Simulation summary

outward transport of oxygen atoms at the IrSi (011) facet terminated by silicon, axes b < a < c, 1.3 O atoms/nm², from its most stable site up to 2.15 Å deep to that on the surface by rev-vdW-DF2 (remark: not checked against measurements) → overall classical barrier height (ZPE excluded) 0.80 eV, barrier zero-point correction ΔZPE -0.03 eV, rate prefactor ν at 300 °C 7e+12 s⁻¹